Computed values

Calculations on a Zr–Y defect pair (Zr(Hf)–Y(Hf)) in monoclinic hafnium dioxide (P21/c) (charge +1, spin 1, about C1 symmetry, nucleus: Zr with 7 O at 2.00 to 2.27 Å, part of the defect, 3.65 Å from the atom with the most spin) with HSE06 (remark: the isotropic part is numerically unsure by about 3 MHz; the isotropic part lacks core polarization) yield a smallest-magnitude principal value of the ⁹¹Zr hyperfine tensor of 0.18 MHz, a zirconium-91 principal hyperfine coupling (intermediate in magnitude) of 0.40 MHz and a largest-magnitude principal value of the ⁹¹Zr hyperfine tensor of 0.42 MHz.

Calculations on Ta on Zr's site next to Y on Zr's site in monoclinic ZrO2 (P21/c) (charge -1, spin 1/2, about C1 symmetry, nucleus: Zr with 7 O at 2.05 to 2.28 Å, 3.43 Å from the atom with the most spin) with HSE06 (remark: hardly checked against measurements for such a metal; the isotropic part is numerically unsure by about 3 MHz; the isotropic part lacks core polarization) yield a smallest-magnitude principal value of the ⁹¹Zr hyperfine tensor of -10.9 MHz, a zirconium-91 principal hyperfine coupling (intermediate in magnitude) of -12.3 MHz and a largest-magnitude principal value of the ⁹¹Zr hyperfine tensor of -12.9 MHz.

Calculations on Li on Ga's site next to Zr on Ga's site in β-Ga2O3 (C2/m) (charge +1, spin 1, on the Ga site with 4 O at a mean 1.84 Å and the Ga site with 6 O at a mean 2.00 Å, about C1 symmetry, nucleus: Zr with 6 O at 2.03 to 2.17 Å, part of the defect, 4.85 Å from the atom with the most spin) with HSE06 (remark: the isotropic part is numerically unsure by about 3 MHz; the isotropic part lacks core polarization) yield a smallest-magnitude principal value of the ⁹¹Zr hyperfine tensor of 0.04 MHz, a zirconium-91 principal hyperfine coupling (intermediate in magnitude) of 0.06 MHz and a largest-magnitude principal value of the ⁹¹Zr hyperfine tensor of -0.09 MHz.

Calculations on a vacancy–vacancy defect pair (V(Si)–V(O)) in zirconium(IV) silicate (I41/amd) (charge -3, spin 1/2, about Cs symmetry, nucleus: Zr with 7 O at 2.14 to 2.30 Å, with the most spin) with HSE06 (remark: hardly checked against measurements for such a metal; much of the isotropic part may be the PAW potential's error; the isotropic part is numerically unsure by about 3 MHz; the orbital term is left out, and may be large; the isotropic part lacks core polarization) yield a smallest-magnitude principal value of the ⁹¹Zr hyperfine tensor of -44.2 MHz, a zirconium-91 principal hyperfine coupling (intermediate in magnitude) of -75.0 MHz and a largest-magnitude principal value of the ⁹¹Zr hyperfine tensor of -120 MHz.

With HSE06, we obtain for a Sc–Al defect pair (Sc(Hf)–Al(Zr)) in ordered Hf0.5Zr0.5O2 (Pc) (polar orthorhombic phase, Hf and Zr in alternate (001) planes, charge -1, spin 1/2, about C1 symmetry, nucleus: Zr with 7 O at 2.01 to 2.41 Å, 2.41 Å from the atom with the most spin) (remark: this charge is never the stable one; the isotropic part is numerically unsure by about 3 MHz; the isotropic part lacks core polarization) a smallest-magnitude principal value of the ⁹¹Zr hyperfine tensor of 6.30 MHz, a zirconium-91 principal hyperfine coupling (intermediate in magnitude) of 6.78 MHz and a largest-magnitude principal value of the ⁹¹Zr hyperfine tensor of 7.30 MHz.

Calculations on a Zr–Si defect pair (Zr(Al)–Si(Al)) in α-aluminium oxide (charge -1, spin 1/2, about C1 symmetry, nucleus: Zr with 6 O at 2.10 to 2.23 Å, part of the defect and with the most spin) with HSE06 (remark: hardly checked against measurements for such a metal; this charge is never the stable one; much of the isotropic part may be the PAW potential's error; the isotropic part is numerically unsure by about 3 MHz; the orbital term is left out, and may be large; the isotropic part lacks core polarization) yield a smallest-magnitude principal value of the ⁹¹Zr hyperfine tensor of 70.0 MHz, a zirconium-91 principal hyperfine coupling (intermediate in magnitude) of 120 MHz and a largest-magnitude principal value of the ⁹¹Zr hyperfine tensor of 142 MHz.